In2B2PAs3 (space group Cm), (010) surface, 5.6 Å film by LDA (remark: doubtful: it includes the strain energy of another functional's geometry) => surface energy per unit area 0.45 J m⁻²